Calculated properties

Mn(111) surface (space group Pm-3n), 6.6 Å film; DFT (PBEsol) (remark: doubtful); average DOS within approximately ±0.2 eV of the Fermi level 1.105 states/eV per atom; spin polarization around the Fermi energy 1.89 %; largest atomic spin magnetic moment 3.421 μB